First-principles data

AgAu₃Ta₆ (Amm2) by r²SCAN -> density 16.90 g/cm³, mean distance to the nearest neighbour 2.823 Å, lattice constant a 4.772 Å, lattice constant b 4.772 Å, lattice constant c 15.40 Å, mean distance from Ag to its 14 nearest neighbours 3.026 Å
Au₆InSb (Pmm2) by GGA-PBEsol -> density 16.01 g/cm³, mean distance to the nearest neighbour 2.915 Å, mean distance from In to its 12 nearest neighbours 2.953 Å, mean distance from Sb to its 12 nearest neighbours 2.981 Å
S₅Se₂TeZr₄ (Cm) by r²SCAN+D3(BJ) -> density 4.509 g/cm³, mean distance to the nearest neighbour 2.603 Å, lattice constant a 12.38 Å, lattice constant b 7.468 Å, lattice constant c 8.797 Å, β of the conventional cell 132.8 °
MoW3Co2Ni8Cu2 (I4/mmm) by GGA-PBEsol -> density 12.08 g/cm³, mean distance to the nearest neighbour 2.543 Å, lattice constant a 5.089 Å, lattice constant c 14.45 Å, mean distance from W to its 12 nearest neighbours 2.549 Å, mean distance from Mo to its 12 nearest neighbours 2.545 Å
Co₄HfSi₄V₃ (Pm) by r²SCAN -> density 7.597 g/cm³, mean distance to the nearest neighbour 2.336 Å, lattice constant a 6.043 Å, lattice constant b 3.593 Å, lattice constant c 6.841 Å, β of the conventional cell 90.69 °
La6InPbGe (P-6) by r²SCAN -> density 6.913 g/cm³, mean distance to the nearest neighbour 3.212 Å, lattice constant a 8.603 Å, lattice constant c 4.602 Å, mean distance from Ge to its 9 nearest neighbours 3.267 Å, mean distance from Pb to its 9 nearest neighbours 3.433 Å
Co₃Ge₂Si (P3̄m1) by r²SCAN -> density 8.338 g/cm³, mean distance to the nearest neighbour 2.441 Å, lattice constant a 4.025 Å, lattice constant c 4.969 Å, mean distance from Si to its 8 nearest neighbours 2.464 Å, mean distance from Ge to its 8 nearest neighbours 2.476 Å
CuO₄Zn₃ (Pm3̄m) by GGA-PBEsol -> density 6.996 g/cm³, mean distance to the nearest neighbour 2.126 Å, lattice constant a 4.251 Å, mean distance from Zn to its 6 nearest neighbours 2.126 Å, mean distance from Cu to its 6 nearest neighbours 2.126 Å
Ta2Ti3Pt3 (Cmmm) by r²SCAN -> density 14.04 g/cm³, mean distance to the nearest neighbour 2.766 Å, lattice constant a 7.870 Å, lattice constant b 8.192 Å, lattice constant c 4.003 Å, mean distance from Ta to its 12 nearest neighbours 2.838 Å
S₃Sc₈Se₂Te₅ (P1) by r²SCAN -> density 4.766 g/cm³, mean distance to the nearest neighbour 2.700 Å, lattice constant a 6.832 Å, lattice constant b 7.875 Å, lattice constant c 8.871 Å, mean distance from Te to its 4 nearest neighbours 2.878 Å
Co₄Hf₃Si₄V (Pm) by r²SCAN -> density 9.522 g/cm³, mean distance to the nearest neighbour 2.398 Å, lattice constant a 6.237 Å, lattice constant b 3.740 Å, lattice constant c 6.986 Å, β of the conventional cell 90.54 °
AgCs₃O (P6₃/mmc) by r²SCAN -> density 4.256 g/cm³, mean distance to the nearest neighbour 3.073 Å, lattice constant a 8.091 Å, lattice constant c 7.193 Å, mean distance from Ag to its 12 nearest neighbours 4.211 Å
CoCuSn₃ (P6₃mc) by r²SCAN -> density 8.227 g/cm³, mean distance to the nearest neighbour 2.593 Å, lattice constant a 4.198 Å, lattice constant c 12.66 Å, mean distance from Cu to its 8 nearest neighbours 2.732 Å, mean distance from Co to its 8 nearest neighbours 2.619 Å
Au₄Hf₃Ti (Fmm2) by r²SCAN -> density 15.21 g/cm³, mean distance from Ti to its 12 nearest neighbours 2.987 Å, mean distance from Hf to its 12 nearest neighbours 3.021 Å
Ti4SiGeW2C8 (Cm) by r²SCAN -> density 6.258 g/cm³, mean distance to the nearest neighbour 1.983 Å, lattice constant a 22.53 Å, lattice constant b 3.258 Å, lattice constant c 5.643 Å, β of the conventional cell 104.5 °
Ta10AlZn (C2/m) by r²SCAN -> density 15.01 g/cm³, mean distance to the nearest neighbour 2.810 Å, lattice constant a 8.991 Å, lattice constant b 6.912 Å, lattice constant c 7.136 Å, β of the conventional cell 108.3 °
As₂Ba₈N₄PSbZn₄ (Cm) by HSE -> density 5.369 g/cm³, mean distance to the nearest neighbour 2.360 Å, lattice constant a 14.44 Å, lattice constant b 8.429 Å, lattice constant c 9.735 Å, β of the conventional cell 116.2 °
CdHg₂Mg₂S₈Zn₃ (Pm) by HSE -> density 4.631 g/cm³, mean distance to the nearest neighbour 2.413 Å, lattice constant a 6.946 Å, lattice constant b 3.998 Å, lattice constant c 13.31 Å, β of the conventional cell 100.1 °
C₅HfY₄ (I4/m) by r²SCAN -> density 6.371 g/cm³, mean distance to the nearest neighbour 2.396 Å, lattice constant a 7.897 Å, lattice constant c 4.967 Å, mean distance from C to its 6 nearest neighbours 2.496 Å
Al₃InN₄O₄Zn₄ (P1) by r²SCAN -> density 5.128 g/cm³, mean distance to the nearest neighbour 1.902 Å, lattice constant a 5.210 Å, lattice constant b 5.590 Å, lattice constant c 6.419 Å, mean distance from Al to its 4 nearest neighbours 1.866 Å
Ba₆MgO₂Pb (Fm3̄m) by r²SCAN -> density 5.323 g/cm³, mean distance to the nearest neighbour 2.997 Å, lattice constant a 11.07 Å, mean distance from Mg to its 12 nearest neighbours 3.914 Å, mean distance from Pb to its 12 nearest neighbours 3.914 Å
Co₃NiTa₄Ti₈ (I4/mmm) by r²SCAN -> density 9.126 g/cm³, mean distance to the nearest neighbour 2.646 Å, lattice constant a 6.002 Å, lattice constant c 13.56 Å, mean distance from Ni to its 8 nearest neighbours 2.594 Å, mean distance from Co to its 8 nearest neighbours 2.580 Å
Ga₂In₃N₆Sc (Pmm2) by HSE -> density 6.124 g/cm³, mean distance to the nearest neighbour 2.031 Å, lattice constant a 3.390 Å, lattice constant b 10.25 Å, lattice constant c 4.784 Å, mean distance from Ga to its 4 nearest neighbours 1.980 Å
Mg₂S₅Se₂Te₃Zn₈ (Pm) by GGA-PBEsol -> density 4.600 g/cm³, mean distance to the nearest neighbour 2.400 Å, lattice constant a 6.951 Å, lattice constant b 4.035 Å, lattice constant c 16.53 Å, β of the conventional cell 97.80 °